First-principles data

SevenNet-0 (machine-learned potential) gives V4N [Pm-3m] a lowest optical phonon frequency at Γ (imaginary shown as negative) of 102.8 cm^-1. MACE-MPA-0 (machine-learned potential) predicts that Zr4AlN5 [R-3m] has a lowest optical phonon frequency at Γ (imaginary shown as negative) of 85.41 cm^-1. SevenNet-l3i5 (machine-learned potential) gives NaAlSiSe$_4$ [I-4] a lowest optical phonon frequency at Γ (imaginary shown as negative) of 49.86 cm^-1. DFT (PBEsol) gives ZnSiO$_3$ [R32] (-1% (0001) biaxial strain) a lowest optical phonon frequency at Γ (imaginary shown as negative) of 93.98 cm^-1, an average high-frequency dielectric constant of 3.866, a static refractive index n(0) averaged over directions of 1.966 and a signed birefringence (n$_ε$ − n$_ω$) of -0.039. When unstrained ZnSiO3 (amorphous) is measured, the refractive index is 1.65 (at 589 nm). DFT (PBEsol) predicts that ScLuAl$_2$O$_6$ [P-3m1] has a lowest optical phonon frequency at Γ (imaginary shown as negative) of 102.4 cm^-1, an average high-frequency dielectric constant of 4.024, a static refractive index n(0) averaged over directions of 2.006 and a signed birefringence (n$_ε$ − n$_ω$) of -0.069. SevenNet-l3i5 (machine-learned potential) predicts that ZrTiCu [P4/nmm] has a lowest optical phonon frequency at Γ (imaginary shown as negative) of 79.89 cm^-1. PET-OMat-S (machine-learned potential) gives Sc$_2$PBi [P6$_3$/mmc] a lowest optical phonon frequency at Γ (imaginary shown as negative) of 50.22 cm^-1. SevenNet-l3i5 (machine-learned potential) predicts that In4AlAs4Sb [Imm2] has a lowest optical phonon frequency at Γ (imaginary shown as negative) of 34.71 cm^-1. MACE-MPA-0 (machine-learned potential) gives In$_2$SnS$_4$ [Cmcm] a lowest optical phonon frequency at Γ (imaginary shown as negative) of -93.61 cm^-1. MACE-MPA-0 (machine-learned potential) predicts that Mg3Hg3Se5Te [C2/m] has a lowest optical phonon frequency at Γ (imaginary shown as negative) of 28.30 cm^-1. rigid-ion Morse (force field) gives Mg$_4$Zn$_3$O$_7$ [R-3m] a lowest optical phonon frequency at Γ (imaginary shown as negative) of 74.54 cm^-1. DFT (PBEsol) gives Mn$_6$C$_2$O [Cmmm] a lowest optical phonon frequency at Γ (imaginary shown as negative) of -81.57 cm^-1. EAM (force field) gives FePd$_4$Ni$_4$ [C2/m] a lowest optical phonon frequency at Γ (imaginary shown as negative) of 76.66 cm^-1. PET-MAD-S 1.6 (machine-learned potential) predicts that CaIn$_2$As [P4/mmm] has a lowest optical phonon frequency at Γ (imaginary shown as negative) of -99.55 cm^-1. DFT (r2SCAN) gives Cs$_2$UO$_4$ [I4/mmm] ((001)-plane biaxial strain: +2.25%, cell clamped out of plane) a lowest optical phonon frequency at Γ (imaginary shown as negative) of 63.31 cm^-1, an average high-frequency dielectric constant of 3.716, a static refractive index n(0) averaged over directions of 1.928 and a signed birefringence (n$_ε$ − n$_ω$) of -0.236. SevenNet-0 (machine-learned potential) predicts that TaMoCo6 [I4mm] has a lowest optical phonon frequency at Γ (imaginary shown as negative) of 93.36 cm^-1.